DFT results

Y2Pt2O7 (space group Fd-3m), at 300 K / DFT-r2SCAN / phonon frequency at 50% of cumulative κ_lat (grain size 100 nm): 88 cm-1 / phonon frequency at 90% of cumulative κ_lat (grain size 100 nm): 197 cm-1
HfO2 (space group Pbca), at 600 K / DFT-r2SCAN / phonon frequency at 50% of cumulative κ_lat (grain size 100 nm): 91 cm-1 / phonon frequency at 90% of cumulative κ_lat (grain size 100 nm): 404 cm-1
ZnIn2Te4 (space group I-4), at 600 K / r²SCAN+rVV10 / phonon frequency at 50% of cumulative κ_lat (grain size 100 nm): 32 cm-1 / phonon frequency at 90% of cumulative κ_lat (grain size 100 nm): 59 cm-1
BiCaLi (space group Pnma), at 300 K / r²SCAN+rVV10 / phonon frequency at 50% of cumulative κ_lat (grain size 100 nm): 46 cm-1 / phonon frequency at 90% of cumulative κ_lat (grain size 100 nm): 81 cm-1
ZrScCuS4 (space group Imma), at 600 K / DFT-r2SCAN / phonon frequency at 50% of cumulative κ_lat (grain size 100 nm): 53 cm-1 / phonon frequency at 90% of cumulative κ_lat (grain size 100 nm): 149 cm-1
MnMg2O4 (space group Cmmm), at 300 K / r²SCAN+U / phonon frequency at 50% of cumulative κ_lat (grain size 100 nm): 187 cm-1 / phonon frequency at 90% of cumulative κ_lat (grain size 100 nm): 386 cm-1
TiMnRhSi (space group F-43m), at 600 K / DFT-r2SCAN / phonon frequency at 50% of cumulative κ_lat (grain size 100 nm): 150 cm-1 / phonon frequency at 90% of cumulative κ_lat (grain size 100 nm): 286 cm-1
MgLiN (space group Pnma), at 300 K / DFT-r2SCAN / phonon frequency at 50% of cumulative κ_lat (grain size 100 nm): 155 cm-1 / phonon frequency at 90% of cumulative κ_lat (grain size 100 nm): 326 cm-1
LiSmEu2O4 (space group Pnma), at 600 K / DFT-r2SCAN / phonon frequency at 50% of cumulative κ_lat (grain size 100 nm): 56 cm-1 / phonon frequency at 90% of cumulative κ_lat (grain size 100 nm): 166 cm-1
SrBa5S6 (space group C2/m), at 300 K / r²SCAN+rVV10 / phonon frequency at 50% of cumulative κ_lat (grain size 100 nm): 53 cm-1 / phonon frequency at 90% of cumulative κ_lat (grain size 100 nm): 112 cm-1
CrO (space group Cccm), at 600 K / r²SCAN+U / phonon frequency at 50% of cumulative κ_lat (grain size 100 nm): 116 cm-1 / phonon frequency at 90% of cumulative κ_lat (grain size 100 nm): 271 cm-1
FeInB2O6 (space group R-3), at 600 K / r²SCAN+U / phonon frequency at 50% of cumulative κ_lat (grain size 100 nm): 110 cm-1 / phonon frequency at 90% of cumulative κ_lat (grain size 100 nm): 290 cm-1
GaCdPS (space group R3m), at 600 K / DFT-r2SCAN / phonon frequency at 50% of cumulative κ_lat (grain size 100 nm): 71 cm-1 / phonon frequency at 90% of cumulative κ_lat (grain size 100 nm): 130 cm-1
Al2Ca2O5 (space group Fmmm), at 300 K / DFT-r2SCAN / phonon frequency at 50% of cumulative κ_lat (grain size 100 nm): 108 cm-1 / phonon frequency at 90% of cumulative κ_lat (grain size 100 nm): 522 cm-1
LaAs2P3 (space group P2_1/m), at 600 K / DFT-r2SCAN / phonon frequency at 50% of cumulative κ_lat (grain size 100 nm): 64 cm-1 / phonon frequency at 90% of cumulative κ_lat (grain size 100 nm): 210 cm-1
Co5AgS8 (space group F-43m), at 300 K / DFT-r2SCAN / phonon frequency at 50% of cumulative κ_lat (grain size 100 nm): 74 cm-1 / phonon frequency at 90% of cumulative κ_lat (grain size 100 nm): 213 cm-1
KTbS2 (space group R-3m), at 300 K / r²SCAN+rVV10 / phonon frequency at 50% of cumulative κ_lat (grain size 100 nm): 76 cm-1 / phonon frequency at 90% of cumulative κ_lat (grain size 100 nm): 139 cm-1
GaGeMoO6 (space group P4_2nm), at 600 K / r²SCAN+U / phonon frequency at 50% of cumulative κ_lat (grain size 100 nm): 120 cm-1 / phonon frequency at 90% of cumulative κ_lat (grain size 100 nm): 279 cm-1
InLaO3 (space group P6_3cm), at 300 K / DFT-r2SCAN / phonon frequency at 50% of cumulative κ_lat (grain size 100 nm): 70 cm-1 / phonon frequency at 90% of cumulative κ_lat (grain size 100 nm): 144 cm-1
Bi2MnRuO8 (space group Cmmm), at 300 K / r²SCAN+U / phonon frequency at 50% of cumulative κ_lat (grain size 100 nm): 84 cm-1 / phonon frequency at 90% of cumulative κ_lat (grain size 100 nm): 226 cm-1
Cr2ScAgO8 (space group I-4m2), at 300 K / DFT-r2SCAN / phonon frequency at 50% of cumulative κ_lat (grain size 100 nm): 69 cm-1 / phonon frequency at 90% of cumulative κ_lat (grain size 100 nm): 237 cm-1
SnTe (space group R3m), at 300 K / r²SCAN+rVV10 (remark: These force constants put the top of the spectrum at 143 cm⁻¹, where frozen waves give 133, so the fit is doubtful) / phonon frequency at 50% of cumulative κ_lat (grain size 100 nm): 58 cm-1 / phonon frequency at 90% of cumulative κ_lat (grain size 100 nm): 100 cm-1
MgGaAlTe4 (space group I-4), at 300 K / r²SCAN+rVV10 / phonon frequency at 50% of cumulative κ_lat (grain size 100 nm): 40 cm-1 / phonon frequency at 90% of cumulative κ_lat (grain size 100 nm): 83 cm-1
HgLi2GeSe4 (space group I-42m), at 300 K / r²SCAN+rVV10 / phonon frequency at 50% of cumulative κ_lat (grain size 100 nm): 51 cm-1 / phonon frequency at 90% of cumulative κ_lat (grain size 100 nm): 112 cm-1
PaSr2Cs3S6 (space group C2/m), at 300 K / r²SCAN+rVV10 / phonon frequency at 50% of cumulative κ_lat (grain size 100 nm): 46 cm-1 / phonon frequency at 90% of cumulative κ_lat (grain size 100 nm): 139 cm-1
orthorhombic Pb2Sb2O7 (space group Ima2), at 600 K / DFT-r2SCAN / phonon frequency at 50% of cumulative κ_lat (grain size 100 nm): 103 cm-1 / phonon frequency at 90% of cumulative κ_lat (grain size 100 nm): 563 cm-1
Cr4MnZnS8 (space group F-43m), at 600 K / DFT-r2SCAN / phonon frequency at 50% of cumulative κ_lat (grain size 100 nm): 76 cm-1 / phonon frequency at 90% of cumulative κ_lat (grain size 100 nm): 185 cm-1
beta-PtO2 (space group Pnnm), at 600 K / DFT-r2SCAN / phonon frequency at 50% of cumulative κ_lat (grain size 100 nm): 149 cm-1 / phonon frequency at 90% of cumulative κ_lat (grain size 100 nm): 241 cm-1
SnI4O12 (space group P-1), at 300 K / r²SCAN+rVV10 / phonon frequency at 50% of cumulative κ_lat (grain size 100 nm): 52 cm-1 / phonon frequency at 90% of cumulative κ_lat (grain size 100 nm): 298 cm-1
Ba3In2MoO9 (space group Immm), at 300 K / DFT-r2SCAN / phonon frequency at 50% of cumulative κ_lat (grain size 100 nm): 74 cm-1 / phonon frequency at 90% of cumulative κ_lat (grain size 100 nm): 233 cm-1
InFeLa3S7 (space group P6_3), at 300 K / DFT-r2SCAN / phonon frequency at 50% of cumulative κ_lat (grain size 100 nm): 35 cm-1 / phonon frequency at 90% of cumulative κ_lat (grain size 100 nm): 118 cm-1
KCrP2S7 (space group C2), at 300 K / DFT-r2SCAN / phonon frequency at 50% of cumulative κ_lat (grain size 100 nm): 67 cm-1 / phonon frequency at 90% of cumulative κ_lat (grain size 100 nm): 262 cm-1